Computed values

Calculations on Mo_6 on monolayer h-BN (unreacted with the surface) with r2SCAN+rVV10 (remark: this method missed its lab check) yield an energy of the heaped or upright form less the flat-lying form of -2.60 eV.
Calculations on a 4-atom molybdenum cluster on the bare (001) face of β-Mo2N (unreacted with the surface) with DFT (PBEsol) (remark: the same calculation in r2SCAN+rVV10 missed its lab check) yield an energy of the heaped or upright form less the flat-lying form of 1.90 eV.
With r2SCAN+rVV10, we obtain for Cu5 cluster adsorbed on clean GaN(10-10) (unreacted with the surface) (remark: this method missed its lab check) an energy of the heaped or upright form less the flat-lying form of 0.32 eV.
Calculations on a 3-atom Au cluster on bare TiN(100) (unreacted with the surface) with RPBE (remark: the same calculation in r2SCAN+rVV10 missed its lab check) yield an energy of the heaped or upright form less the flat-lying form of 0.73 eV.
With r2SCAN+rVV10, we obtain for a 5-atom Ta cluster on bare θ-TaN(0001), ending in Ta (unreacted with the surface) (remark: this method missed its lab check; the program warned about an electronic state; the slab's magnetism may be an artefact) an energy of the heaped or upright form less the flat-lying form of 1.26 eV.
Calculations on a 5-atom Ni cluster on bare MgO(100) (unreacted with the surface) with rev-vdW-DF2 (remark: the same calculation in r2SCAN+rVV10 missed its lab check; the flat form isn't level) yield an energy of the heaped or upright form less the flat-lying form of -1.31 eV.
With r2SCAN+rVV10, we obtain for Co5 cluster adsorbed on clean TaC(100) (unreacted with the surface) (remark: this method missed its lab check; a larger cell may hold a lower, longer shape) an energy of the heaped or upright form less the flat-lying form of -0.22 eV.
With DFT (PBEsol), we obtain for Ir3 cluster adsorbed on clean IrO2(110) (unreacted with the surface) (remark: the same calculation in r2SCAN+rVV10 missed its lab check; the thin slab distorts) an energy of the heaped or upright form less the flat-lying form of 0.38 eV.
With rev-vdW-DF2, we obtain for Ag_5 on Si(100)-(2×1) fully terminated by H at one H per dimer atom (unreacted with the surface) (remark: the same calculation in r2SCAN+rVV10 missed its lab check) an energy of the heaped or upright form less the flat-lying form of 0.07 eV.
With DFT (PBEsol), we obtain for a 5-atom Ti cluster on W(110) (unreacted with the surface) (remark: the same calculation in r2SCAN+rVV10 missed its lab check) an energy of the heaped or upright form less the flat-lying form of 1.97 eV.
Calculations on a supported Ir2 cluster on CH3-modified SiO2(101) (α-cristobalite phase, Si-CH3 density 4.9 nm⁻²) (unreacted with the surface) with HSE06+D3(BJ)//r2SCAN+rVV10 (remark: the same calculation in r2SCAN+rVV10 missed its lab check; rests on an intact structure that is metastable against reacting with the surface; the flat form isn't level) yield an energy of the heaped or upright form less the flat-lying form of -0.31 eV.
Calculations on a 5-atom Mo cluster on Cu(111) (unreacted with the surface) with RPBE (remark: the same calculation in r2SCAN+rVV10 missed its lab check) yield an energy of the heaped or upright form less the flat-lying form of 0.15 eV.
Calculations on a cluster of 2 titanium atoms on an octahedrally coordinated (1T) HfS2 monolayer (unreacted with the surface) with rev-vdW-DF2 (remark: the same calculation in r2SCAN+rVV10 missed its lab check; its magnetic state differs between methods) yield an energy of the heaped or upright form less the flat-lying form of 2.79 eV.
With r2SCAN+rVV10, we obtain for a 5-atom Mo cluster on bare C54-TiSi2(001) (unreacted with the surface) (remark: this method missed its lab check; rests on an intact structure that is metastable against reacting with the surface; the thin slab distorts; the surface is metastable, as it has a lower form) an energy of the heaped or upright form less the flat-lying form of -0.14 eV.
Calculations on an adsorbed antimony cluster of 2 atoms on clean α-Al2O3(0001) (unreacted with the surface) with HSE06+D3(BJ)//r2SCAN+rVV10 (remark: the same calculation in r2SCAN+rVV10 missed its lab check; the heaped form may be barely stable, or a saddle; the flat form isn't level) yield an energy of the heaped or upright form less the flat-lying form of 1.06 eV.
Calculations on Al_2 cluster on the clean m-HfO2(-111) surface (unreacted with the surface) with rev-vdW-DF2 (remark: the same calculation in r2SCAN+rVV10 missed its lab check; the heaped form may be barely stable, or a saddle) yield an energy of the heaped or upright form less the flat-lying form of 0.67 eV.
With r2SCAN+rVV10, we obtain for Ru(0001)-supported Nb6 cluster (unreacted with the surface) (remark: this method missed its lab check; a larger cell may hold a lower, longer shape) an energy of the heaped or upright form less the flat-lying form of 1.66 eV.
Calculations on Ni_4 cluster on monolayer MoSe2 (unreacted with the surface) with r2SCAN+rVV10 (remark: this method missed its lab check; rests on an intact structure that is metastable against reacting with the surface) yield an energy of the heaped or upright form less the flat-lying form of -0.50 eV.
Calculations on Ni_6 cluster on monolayer WS2 (unreacted with the surface) with DFT (PBEsol) (remark: the same calculation in r2SCAN+rVV10 missed its lab check) yield an energy of the heaped or upright form less the flat-lying form of 1.32 eV.
Calculations on Co_5 cluster on monolayer WSe2 (unreacted with the surface) with DFT (PBEsol) (remark: the same calculation in r2SCAN+rVV10 missed its lab check; rests on an intact structure that is metastable against reacting with the surface) yield an energy of the heaped or upright form less the flat-lying form of -1.07 eV.
Calculations on a 6-atom Ag cluster on bare ZrN(100) (unreacted with the surface) with r2SCAN+rVV10 (remark: this method missed its lab check; a larger cell may hold a lower, longer shape) yield an energy of the heaped or upright form less the flat-lying form of 0.44 eV.
With rev-vdW-DF2, we obtain for Ti_5 cluster on monolayer MoS2 (unreacted with the surface) (remark: the same calculation in r2SCAN+rVV10 missed its lab check; rests on an intact structure that is metastable against reacting with the surface) an energy of the heaped or upright form less the flat-lying form of 0.50 eV.
With DFT (PBEsol), we obtain for ZnO(10-10)-supported Ir_6 (clean surface, wurtzite phase) (unreacted with the surface) (remark: the same calculation in r2SCAN+rVV10 missed its lab check; a larger cell may hold a lower, longer shape; rests on an intact structure that is metastable against reacting with the surface; the flat form isn't level) an energy of the heaped or upright form less the flat-lying form of -0.18 eV.
Calculations on Ir(111)-supported W5 cluster (unreacted with the surface) with r2SCAN+rVV10 (remark: this method missed its lab check) yield an energy of the heaped or upright form less the flat-lying form of 1.23 eV.